Calculations on Zn2Si2PAs3 in C2 with HSE06 yield a calculated max. energy gap near EF of 1.817 eV and a calculated electronic gap between occupied and empty levels of 1.817 eV.

Calculations on hexagonal Sc2AsTe(11-20) surface in P63/mmc, #194 (film thickness 9.8 Å) with HSE12 yield a DOS within ~0.4 eV of EF of 0.324 states/eV per atom.

Calculations on S substituting for Se in SrFe2OSe2 in Pmmn (1 in 8) with PBEsol (remark: not the ground state; doubtful: the moment doesn't fit the electron count, so bands are partly filled on this k-mesh) yield a calculated electronic gap between occupied and empty levels of 0.000 eV.

Calculations on a Hg_In center in triclinic InAuZrTe3 in P-1, #2 (1 out of 6) with PET-OMat-S (machine-learned potential) yield a substitutional energy of 0.44 eV.

Calculations on a V_Ta[0] center (site 1 of 3) in monoclinic Ta3W3Mo in Cm, #8 (28-site supercell, all Δμ = 0 relative to the elemental phases) with PET-OMAD-S (machine-learned potential) yield an E_form of 3.53 eV.

Calculations on a Se_As[0] center (site 2 of 2) in monoclinic Y4BiAs2Se in P2/m, #10 (32-atom supercell) with HSE06 yield a DOS within ~0.4 eV of EF of 0.261 states/eV per atom.

Calculations on an Au_Mg center in α-dimagnesium tricarbide (1 out of 12) with PET-OMat-S (machine-learned potential) yield a substitutional energy of 2.85 eV.

Calculations on a V_Cu[0] center in tetragonal MgRhCu2 in P4/mmm, #123 (32-site supercell, all Δμ = 0 relative to the elemental phases) with HSE06 (remark: doubtful: it includes the strain energy of another functional's geometry) yield an E_form of 1.36 eV.

Calculations on monoclinic NiCu3 in C2/m, #12 with PBEsol (remark: doubtful: the average over energy may be far from the value at the Fermi level itself, and can even change the other way) yield a DOS within ~0.4 eV of EF of 0.518 states/eV per atom.

With PET-OMat-S (machine-learned potential), we obtain for a Sb_i[0] center in triclinic Ge2SbSe3 in P-1, #2 (36-site supercell, all Δμ = 0 relative to the elemental phases) (remark: doubtful: it includes the strain energy of another functional's geometry) an E_form of 1.29 eV.

Calculations on Pb4Sn4Se2Te3S3 in C2/m with PBEsol (remark: doubtful: the cell and its end members may not have kept one structure) yield an energy relative to the composition-weighted average of Pb2Sn2SeTe3 and Pb2Sn2SeS3 in their Cmmm forms of 19.66 meV atom⁻¹.

Calculations on the (11-20) surface of Cu2Al3 in P-3m1 (6.1 Å film) with r2SCAN+D4 (remark: doubtful) yield a DOS within ~0.2 eV of EF of 0.237 states/eV per atom.

Calculations on the (10-10) surface of Cs2InBiI6 in R-3 (7.7 Å film) with HSE06 yield a specific surface energy of 0.09 J/m^2.

Calculations on a V_I[0] center (site 1 of 2) in hexagonal silver(I) iodide in P63mc, #186 (I-rich case, periodic cell with 32 atoms) with LDA (remark: doubtful: it includes the strain energy of another functional's geometry) yield an E_form of 3.42 eV.

Calculations on orthorhombic Mn2Pt6Ni in Fmmm, #69 with PBEsol+DMFT (remark: not the ground state) yield a long-time d-shell moment in the paramagnet (maximum over sites) of 3.696 Bohr magnetons and a largest instantaneous d-shell magnetic moment of 3.843 Bohr magnetons.

With PBEsol, we obtain for monoclinic Ag2PdF4 in P21/c, #14 a ΔHf of -1.03 eV per atom.